Calculated properties

Q: What does r2SCAN give for ScAlPAs (space group R3m) (+1% biaxial strain in the (11-20) plane, other dimensions held) (remark: without LO-TO splitting)?
A: The maximum zone-center phonon frequency (no LO-TO splitting) is 411 cm-1.

Task: estimate the r2SCAN result for cubic intermetallic Rh7Sn (space group Fm-3m, #225).
Answer: average volume per atom 14.4 Å^3/atom

Q: What does r2SCAN give for Ta8AlGaGe2 (space group P422) (+2.4% biaxial strain in the (001) plane, other dimensions held)?
A: The mean nearest-neighbour (NN) spacing is 2.670 Å, the shortest Ta nearest-neighbour distance is 2.725 Å and the longest Ta–neighbour distance in the first coordination sphere is 3.429 Å.

Q: What does r2SCAN+D3(BJ)-ATM give for monoclinic SrCaY2Au4Zn4 (space group C2/m, #12) (+2.4% biaxial strain in the (001) plane)?
A: The average volume per atom is 22.4 Å^3/atom.

Q: What does PET-MAD-S 1.6 (machine-learned potential) give for orthorhombic indium gallium phosphide (InGaP2) (space group Pmc21, #26)?
A: The enthalpy of formation is -0.42 eV atom⁻¹.

Task: estimate the HSE06 result for tetragonal K2MnCl4Br2 (space group I4/mmm, #139).
Answer: average volume per atom 28.3 Å^3/atom

Q: What does DD-RSH-CAM give for rock-salt NaCl (+2.4% biaxial strain in the (110) plane, other dimensions held)?
A: The calculated VBM–CBM gap is 8.55 eV.
In the lab, unstrained NaCl (Fm-3m) shows a band gap of 8.9 eV.

Task: estimate the SevenNet-l3i5 (machine-learned potential) result for tetragonal hafnium tungsten nitride (Hf2WN3) (space group I4/mmm, #139).
Answer: elastic stiffness constant C11 293.0 GPa, elastic stiffness constant C12 247.9 GPa, elastic stiffness constant C13 208.3 GPa, elastic stiffness constant C33 450.6 GPa and elastic stiffness constant C44 -13.52 GPa

Q: What does HISS give for monoclinic Hf2TaMoS4Se4 (space group C2/m, #12) (remark: not the ground state)?
A: The net magnetization is 0.25 Bohr magnetons per atom.

Q: What does r2SCAN give for monoclinic Ga4SbAs3 (space group Cm, #8)?
A: The average bond length from As to its 4 closest atoms is 2.480 Å and the average bond length from Sb to its 4 closest atoms is 2.589 Å.

Q: What does PBEsol give for Pd9InSb2 (space group P-3m1) (+2.25% shear strain between [0001] and [1-100])?
A: The lowest Γ-point phonon frequency excluding acoustic modes (imaginary reported as negative) is 28.00 cm-1.

Q: What does HSE06 give for wurtzite ZnS (space group P63mc, #186)?
A: The calculated VBM–CBM gap is 3.31 eV.
As measured, ZnS (P63mc) has a band gap of 3.91 eV (2H, 2 K, gap at Gamma).

Q: What does PET-MAD-S 1.6 (machine-learned potential) give for cubic intermetallic Cs3RbAu4 (space group Pm-3m, #221)?
A: The lowest Γ-point phonon frequency excluding acoustic modes (imaginary reported as negative) is 18.70 cm-1.

Q: What does PET-OMat-S (machine-learned potential) give for CuAg3Ge2Se2Te4 (space group P1)?
A: The B0 is 43 GPa.

Task: estimate the GAM result for In2Al2PSb3 (space group P-4m2).
Answer: calculated VBM–CBM gap 0.22 eV

Task: estimate the HSE06 result for triclinic zirconium tantalum niobium sulfide (Zr2TaNb5S12) (space group P1, #1).
Answer: calculated direct gap Eg,dir 1.053 eV

Q: What does r2SCAN give for tetragonal intermetallic La3Zn2Ga (space group P4/mmm, #123) (+1.5% biaxial strain in the (100) plane)?
A: The lowest Γ-point phonon frequency excluding acoustic modes (imaginary reported as negative) is 55.70 cm-1.

Task: estimate the HSEsol result for orthorhombic intermetallic BaCdPt2In (space group F222, #22).
Answer: calculated VBM–CBM gap 0.00 eV

Q: What does revTPSS give for tetragonal intermetallic MnRh2Al3 (space group P4/mmm, #123) (-0.75% biaxial strain in the (001) plane)?
A: The electronic density of states near the Fermi level (within about 0.2 eV) is 0.300 states/eV per atom, the spin polarisation in the vicinity of the Fermi level is -1.92 % and the highest spin magnetic moment among all atomic sites is 2.460 μ_B.

Task: estimate the r2SCAN result for cubic Sr3PCl3 (space group Pm-3m, #221) (on the lattice of Ca3PCl3).
Answer: calculated direct gap Eg,dir 1.411 eV

Task: estimate the r2SCAN result for trigonal magnesium cadmium mercury sulfide (MgCd3Hg2S6) (space group P3m1, #156) (+1.6% uniaxial strain along [11-20], other dimensions held).
Answer: strain energy 1.662 meV/atom and uniaxial stress (tension positive) 1.307 GPa

Q: What does r2SCAN give for BaSr3Ni4Si4 (space group I4mm)?
A: The lattice parameter along the a axis is 5.690 Å, the lattice parameter c is 18.13 Å, the D_calc is 4.229 g/cc, the mean nearest-neighbour (NN) spacing is 2.597 Å, the shortest Ba nearest-neighbour distance is 3.344 Å and the longest Ba–neighbour distance in the first coordination sphere is 4.030 Å.

Task: estimate the HSE06 result for NiZrF6 (space group Fm-3m).
Answer: lowest Γ-point phonon frequency excluding acoustic modes (imaginary reported as negative) 18.21 cm-1

Q: What does PBEsol+D3(BJ) give for LaAuO2 (space group R-3m) (remark: without LO-TO splitting)?
A: The maximum zone-center phonon frequency (no LO-TO splitting) is 654 cm-1.

Q: What does r2SCAN give for orthorhombic intermetallic SrLaPd6Au4 (space group Immm, #71) (remark: doubtful: the average over energy may be far from the value at the Fermi level itself, and can even change the other way)?
A: The electronic density of states near the Fermi level (within about 0.4 eV) is 0.427 states/eV per atom.

Q: What does HSE06 give for orthorhombic intermetallic TaNb2W3 (space group Amm2, #38)?
A: The calculated VBM–CBM gap is 0.00 eV.

Task: estimate the PET-OMAD-S (machine-learned potential) result for tetragonal SiS2.
Answer: VRH shear modulus G 14.92 GPa, Young's modulus E in the Hill approximation 37.01 GPa, elastic stiffness constant C11 49.48 GPa, elastic stiffness constant C12 -5.25 GPa, elastic stiffness constant C13 26.57 GPa and elastic stiffness constant C33 46.02 GPa

Q: What does PBEsol give for Ga3BN2P2 (space group P-4m2)?
A: The elastic stiffness constant C33 is 226.8 GPa, the elastic stiffness constant C44 is 118.5 GPa, the ν_VRH is 0.240, the Vickers hardness (empirical model) is 13.86 GPa, the polycrystalline longitudinal sound velocity is 7.458 km/s and the aggregate shear-wave velocity VS is 4.363 km/s.

Task: estimate the optB88-vdW result for tetragonal intermetallic CoCuAl (space group P4/nmm, #129) (remark: doubtful: it includes the strain energy of another functional's geometry).
Answer: enthalpy of formation -0.23 eV atom⁻¹

Task: estimate the HISS result for rhombohedral intermetallic RuCu4 (space group R-3m, #166).
Answer: average volume per atom 12.3 Å^3/atom

Q: What does HSE06 give for Rb4HClBr2 (space group P2/m)?
A: The enthalpy of formation is -1.51 eV atom⁻¹.

Task: estimate the PBEsol result for Cs2Li2PtO4 (space group C2/m).
Answer: enthalpy of formation -1.31 eV atom⁻¹